DFT results

Within HSE06 with spin–orbit coupling, electrons in Ba2Ta2O7 (space group Cmcm) is found to have a Seebeck coefficient at 600 K (doping 1e+18 per cm³) of -658 μV/K, a Seebeck coefficient at 600 K (doping 1e+19 per cm³) of -460 μV/K, a Seebeck coefficient at 600 K (doping 1e+20 per cm³) of -268 μV/K and a Seebeck coefficient at 600 K (doping 1e+21 per cm³) of -114 μV/K. Within r²SCAN with spin–orbit coupling, holes in the valence band of tetragonal La2Zr2O5Se2 (space group I4/mmm) is found to have a Seebeck coefficient at 600 K (doping 1e+18 per cm³) of 543 μV/K, a Seebeck coefficient at 600 K (doping 1e+19 per cm³) of 345 μV/K, a Seebeck coefficient at 600 K (doping 1e+20 per cm³) of 158 μV/K and a Seebeck coefficient at 600 K (doping 1e+21 per cm³) of 66 μV/K. Within r²SCAN with spin–orbit coupling, holes in the valence band of tetragonal Ba4YCuW2O12 (space group P4/mmm) (remark: The undoped crystal's own electrons and holes change the coefficient by 10 μV/K or more up to 10²⁰ per cm³ at 300 K, up to 10²¹ at 600 K and up to 10²¹ at 900 K, and the second set's often at heavier doping and lower temperature too. Those values, of which some even have their sign reversed, hang on the gap, and on giving electrons and holes the same relaxation time. r2SCAN usually makes a gap too narrow. HSE06 gives these bands a gap of 1.37 eV) is found to have a Seebeck coefficient at 600 K (doping 1e+18 per cm³) of -57 μV/K, a Seebeck coefficient at 600 K (doping 1e+19 per cm³) of -48 μV/K, a Seebeck coefficient at 600 K (doping 1e+20 per cm³) of 49 μV/K and a Seebeck coefficient at 600 K (doping 1e+21 per cm³) of 150 μV/K. Within r²SCAN with spin–orbit coupling, electrons in Ba2ZnSi2O7 (space group C2/c) is found to have a Seebeck coefficient at 600 K (doping 1e+18 per cm³) of -476 μV/K, a Seebeck coefficient at 600 K (doping 1e+19 per cm³) of -281 μV/K and a Seebeck coefficient at 600 K (doping 1e+20 per cm³) of -112 μV/K.